With optB88-vdW//rev-vdW-DF2, we obtain for SiH3SiH2 coadsorbed with acac on Ir(111) (acac preadsorbed at 1.9 nm⁻²) (1.61 nm² cell, acac: acetylacetonate) (remark: the same calculation in rev-vdW-DF2 missed its lab check on clean surfaces; an adsorbed state may be short-lived; only a state on top of the layer, and a chemisorbed one may have been missed) a formation energy referenced to gas-phase SiH4 and H2 of 1.31 eV.